HISS gives the H-decorated V_O near the interface between the (100) face of orthorhombic Hf₀.₅Zr₀.₅O₂ and amorphous SiO₂ (in o-Hf₀.₅Zr₀.₅O₂, 1.8 Å away from interface 1) (remark: one site in one model; the defect moves or rebonds away from this site; the passivant doesn't stay bonded at the defect; a nearby site is lower; a lower state of another sort isn't counted; includes a wider rearrangement of the stack; its depth differs with its charge; not checked against measurements) a binding energy (positive if bound) relative to a free H atom (Fermi level at the VBM of orthorhombic Hf0.5Zr0.5O2) of 5.24 eV and a binding energy (positive if bound) relative to a free H atom (Fermi level at mid-gap of orthorhombic Hf0.5Zr0.5O2) of 2.02 eV.

LAK on r2SCAN geometries predicts that an O atom (bonded to 3 In; 2.67 Å from the defect) at interstitial H (charge -1; as H on metal; nearest metals In at 1.9 Å, In at 2.1 Å, In at 2.9 Å, In at 3.3 Å and In at 3.4 Å) in amorphous In2O3 (remark: such values missed their lab check; a learned potential made the glass; usually not the lowest form at this charge) has a ¹⁷O QCC (C_Q) of 3.94 MHz.

r2SCAN meta-GGA predicts that an In atom (with a share of the trapped electrons; neighbours O at 2.11, 2.18 and 2.21 Å; nearest metal In at 2.88 Å; 1.95 Å from the defect) at an O vacancy holding one H (charge -1; as H on metal; the missing O was bonded to 3 In; nearest metals In at 1.9 Å, In at 2.0 Å, In at 2.4 Å, In at 3.0 Å and Ga at 3.5 Å) in amorphous In-Ga-Zn oxide (In:Ga:Zn = 3:2:1) (remark: a learned potential made the glass; metals trap two of the electrons, and in HSE06 such forms are almost never as stable as charge +1) has a ns(defect) − ns(no defect) within the same atom's sphere of 0.15.

r2SCAN with HSE06 band edges gives In at the Zr position in monoclinic zirconium dioxide (P2₁/c) (remark: the host's gap may be too narrow; the carriers probably lie mostly on the host's atoms; this method missed its lab check) a (+/-) defect level above the top of the valence band of 0.81 eV and a (+/-) defect level below the bottom of the conduction band of 4.40 eV.

DD-r2SCAN gives a defect pair of B at the Si position and Ga at the Si position in 4H-silicon carbide (lowest formation energy configuration for each q) (remark: not checked against measurements) an Ω_rel for q = -1 with EF at the valence-band maximum of -1.8 Å^3, a relaxation volume (charge state -1, electron reservoir at the CBM) of -2.3 Å^3, a dΔE_f/dε for (001) in-plane biaxial strain (positive in tension), q = -1, εF = 0 at the VBM of 105 meV/%, a lowest slope of formation energy vs. tensile strain among defect orientations, uniaxial stress along [100], charge -1, Fermi level at the valence band maximum of 17 meV/% and a strain coefficient of the formation energy (tension positive) for uniaxial loading along [100] with free lateral relaxation, most positive over orientations, charge -1, Fermi level at EV of 60 meV/%.

r2SCAN with semicore states predicts that a Zn atom (bonded to 5 O at 1.99 to 2.40 Å) in amorphous oxide with a metal composition of In:Ga:Zn = 1:3:6 (sample 8, generated by quenching, no defect introduced) (remark: such values missed their lab check; a learned potential made the glass) has a zinc-67 quadrupolar coupling C_Q of 9.7 MHz.

r2SCAN meta-GGA gives polar orthorhombic (Pca21) HfO₂ with Gd on 6.25% of the cation sites and compensating vacancies on 1.56% of the O sites (epitaxial constraint: polar phase (111), biaxial strain -3%, orientation of lowest energy for this phase, 1 SQS, Hf₃₀Gd₂O₆₃) (remark: not checked against measurements) a shortest pseudocubic lattice parameter of 5.024 Å, a pseudocubic lattice parameter bpc, with apc ≤ bpc ≤ cpc of 5.063 Å and a pseudocubic long-axis length of 5.199 Å.

r2SCAN+rVV10 predicts that the reaction Si-H + CH3OH → Si-OCH3 + H2 of one molecule with one Si-H bond in a-Si:H with C_H = 10 at.% (simulation cell: H₁₂Si₁₀₈) (at one representative 1.5 Å bond, attacked Si with bond lengths Si–H 1.50 Å and Si–Si 2.33, 2.35 and 2.48 Å, leaving H bonded to 1 Si) (remark: a learned potential made the glass; some cells of the glass have a lower form) has a zero-point vibrational energy correction for the pre-reactive complex with respect to the separated molecule and glass of 0.04 eV and a zero-point contribution to the reaction energy (referenced to the isolated molecule and the empty glass, by-product in the gas phase) of -0.14 eV.

ωB97M-V/SMD//B3LYP-D4 gives the aqueous cleavage of the Si-N bond of Si(OH)3-NHSiH3 (a cluster model of silicon nitride) by H3PO4 (4 further explicit waters, etchant at 1 mol/L, associative path) (remark: this method missed its lab check; ωB97M-V's Si-N barriers are far below those from measured etch rates) a gas-phase electronic contribution to the activation free energy at 25 °C of -49.9 kJ mol⁻¹, a continuum solvation contribution to ΔG‡ at 25 °C of 17.0 kJ mol⁻¹, a zero-point vibrational energy (ZPVE) contribution to the Gibbs energy of activation at 25 °C of 14.1 kJ mol⁻¹, a thermal enthalpy component of the free energy barrier at 25 °C of -1.9 kJ mol⁻¹ and a -TΔS term in the Gibbs free energy barrier at 25 °C of 59.2 kJ mol⁻¹.

rev-vdW-DF2 predicts that an ordered monolayer of the alkyne C12H5F17 (R-C≡CH → RCC* + ½ H2, R = 1H,1H,2H,2H-perfluorodecyl) on bare Ir(111) (2.24 molecules per nm², 1 per cell) (remark: not checked against measurements) has a work function of the bare surface of 5.79 eV.

r2SCAN+rVV10 on rescaled rev-vdW-DF2 geometries predicts that subsurface interstitial H under the Mo/Si-terminated tetragonal MoSi2(110) surface (the most weakly bound atom of an adsorbed layer of 9.3 H atoms/nm² (5 per cell), with the others left on the surface, most stable site 2.15 to 4.3 Å deep) (remark: the same calculation in rev-vdW-DF2 missed its lab check on pure metals; reference state: metastable, as a structure with two adatoms bonded lies lower) has an E_rel with respect to H_ads of 1.31 eV.

ωB97M-V/SMD//B3LYP-D4 with no outer waters predicts that the WO₂(H₂SiO₄)(H₃SiO₄)(OH)(H₂O)²⁻ ion in water solution (distorted octahedral, singlet, ligand bound by 2 O, protonated at O ×5; ligand, in any protonation state: silicate) has a min. WBO(W–O_L) of 0.42, a maximum Wiberg bond index between W and ligand O of 0.72, a minimum W=O Wiberg bond order of 1.57, a maximum tungsten–oxo bond order (Wiberg) of 1.59, a Wiberg bond order of the W–hydroxide bond of 0.71 and a Wiberg bond index for W–O(aqua) of 0.17.